We ran RPBE//r²SCAN+rVV10 on the reaction O-Hf(C5H5)(NMe2)2* + H2O + H2O → O-Hf(C5H5)(NMe2)(OH)* + HNMe2 + H2O (co-reactant's ligand exchange; following O-H* + HfCp(NMe2)3 → O-Hf(C5H5)(NMe2)2* + HNMe2; the grafted Hf is bonded to one O of the surface) on hydroxylated α-cristobalite SiO2(101) with 4.9 single silanols per nm² (surface supercell of 1.63 nm²) (remark: r2SCAN+rVV10 missed its lab check on barriers) and found that its activation barrier (from the adsorbed state) is 0.07 eV, its transition-state energy (relative to the separated reactants) is 0.65 eV, its reverse barrier (from the adsorbed products) is 0.93 eV and its overall barrier (largest rise from any state to a later one, desorption included) is 0.65 eV.
We ran RPBE//r²SCAN+rVV10 on the reaction SnH2* → Sn* + H2(g) (elimination from an adsorbed fragment; the group's H leaves with one of its own H atoms) bridging neighbouring atoms of two dimers in one row (Si and Si) on otherwise clean Si(001)-2×1 (2.36 nm² cell) (remark: not checked against measurements; a state with two lone dangling bonds may have a lower, spin-polarized form) and found that its activation barrier is 1.41 eV and its reverse barrier (from the adsorbed products) is 1.56 eV.
We ran HSE06-D3(BJ)//r²SCAN+rVV10 on the reaction Cl* + H* → HCl(g) (recombinative desorption; both atoms leave one Ge atom) with both atoms from the first of two neighbouring top atoms that aren't dimerised (GeH-Cl and GeH-H) on otherwise H-covered Si(001)-2×1, with its top three layers of Ge (2.36 nm² cell) (remark: r2SCAN+rVV10 missed its lab check on barriers) and found that its activation barrier is 1.93 eV and its reverse barrier (from the adsorbed products) is 0.75 eV.
We ran r²SCAN+rVV10 on the reaction SiHCl3(g) → SiCl3* + H* (dissociative adsorption) at two neighbouring top atoms (bare Si and bare Si) on 4H-polytype SiC(0001) otherwise covered by H (surface supercell of 0.98 nm²) (remark: this method missed its lab check on barriers; a barrierless path may exist; a spin crossing wasn't calculated; its electronic state is in doubt) and found that its activation barrier (from the adsorbed state) is 0.08 eV, its transition-state energy (relative to the separated reactants) is -0.22 eV, its reverse barrier is 2.43 eV and its overall barrier (largest rise from any state to a later one) is 0.08 eV.
We ran r²SCAN+rVV10 on the reaction PH3(g) + H* → PH2* + H2(g) (exchange with a surface group; the two bonds swap partners) at a surface Sn atom next to Ge on H-covered Ge(001)-2×1 (2.56 nm² cell) (remark: not checked against measurements) and found that its activation barrier (from the adsorbed state) is 1.66 eV, its transition-state energy (relative to the separated reactants) is 1.47 eV, its reverse barrier (from the adsorbed products) is 1.95 eV and its overall barrier (largest rise from any state to a later one, desorption included) is 1.66 eV.
When the reaction O-H* + CoCp2 → O-Co(C5H5)* + CpH (CoCp2 = bis(cyclopentadienyl)cobalt) on TiN(111), with a full layer of O in the places of the next N, and H on one O in three (0.93 nm² cell) is calculated with rev-vdW-DF2//r²SCAN+rVV10 (remark: r2SCAN+rVV10 missed its lab check on barriers; from a constrained structure, not a true saddle), the activation barrier (from the adsorbed state) is 1.15 eV and the transition-state energy (relative to the separated reactants) is 0.24 eV.
We ran HSE06-D3(BJ)//r²SCAN+rVV10 on the reaction N-H* + Ru(EtCp)(NC4H4) → N-Ru(EtCp)* + pyrrole (Ru(EtCp)(NC4H4) = (ethylcyclopentadienyl)(pyrrolyl)ruthenium) on a-Si3N4 with an areal density of 4.3 per nm² for NH2 and 4.3 per nm² for NH (supercell area of 1.16 nm²) (remark: r2SCAN+rVV10 missed its lab check on barriers; its edge-sharing tetrahedra may be unusually reactive; one patch of a glass that a learned potential made; the slab has a lower form) and found that its activation barrier (from the adsorbed state) is 1.31 eV and its transition-state energy (relative to the separated reactants) is 0.26 eV.
We ran RPBE//r²SCAN+rVV10 on the reaction O-H* + Hf(NMe2)4 → O-Hf(NMe2)3* + HNMe2 (first ligand exchange) on GaN(0001), with OH on three in four of the top Ga atoms and H2O on the rest (1.05 nm² cell) (remark: r2SCAN+rVV10 missed its lab check on barriers; a barrierless path may exist; a lower path may exist; the polar slab has an unscreened field) and found that its activation barrier (from the adsorbed state) is 0.57 eV and its transition-state energy (relative to the separated reactants) is 1.96 eV.
We ran ωB97M-V//r²SCAN+rVV10 on the reaction RuCpEt(CO)2 → Ru(C5H5)Et(CO)* + CO (RuCpEt(CO)2 = dicarbonyl(cyclopentadienyl)(ethyl)ruthenium) on amorphous Al2O3 with 7.2 OH per nm² (1.11 nm² cell) (remark: r2SCAN+rVV10 missed its lab check on barriers; includes a surface proton's move; one patch of a glass that a learned potential made; the slab has a lower form) and found that its activation barrier (from the adsorbed state) is 2.02 eV.
We ran optB88-vdW//r²SCAN+rVV10 on the reaction C4H12NSi* + H2 → C4H13NSi + H* at a full inhibitor layer of bis(dimethylamino)dimethylsilane (bound by SiMe2(NMe2)2 + H* → SiC4H12N* + C2H7N; 1.7 per nm²) on amorphous HfO2 with 6.7 OH/nm² (supercell area of 1.19 nm²) (remark: r2SCAN+rVV10 missed its lab check on layers' densities and losses; from a constrained structure, not a true saddle; one patch of a glass that a learned potential made) and found that its activation barrier (from the adsorbed state) is 2.73 eV and its transition-state energy (relative to the separated reactants) is 2.63 eV.
We ran rev-vdW-DF2//r²SCAN+rVV10 on the reaction MoCl5 → MoCl4* + Cl* at a full inhibitor layer of 1-hexyne (bound by BuCCH → C6H9* + ½ H2; 5.4 per nm²), less one molecule per cell, on W(110) (clean surface) (supercell area of 1.48 nm²) (remark: not checked against measurements; an unconfirmed saddle; other bonds change too; the adsorbed precursor is ionized, so this holds only at about one per cell; the inhibitors move aside, over an unknown barrier; the top may be a constrained point on the way into the layer) and found that its activation barrier (from the adsorbed state) is 0.18 eV.
We ran r²SCAN+rVV10 on the reaction GeH4(g) + Cl* → H* + GeH3Cl(g) (exchange with a surface group; the two bonds swap partners) at a surface Ge atom on Ge(001)-2x1:Cl (surface supercell of 2.56 nm²) (remark: not checked against measurements) and found that its activation barrier (from the adsorbed state) is 1.24 eV, its transition-state energy (relative to the separated reactants) is 1.12 eV, its reverse barrier (from the adsorbed products) is 1.32 eV and its overall barrier (largest rise from any state to a later one, desorption included) is 1.24 eV.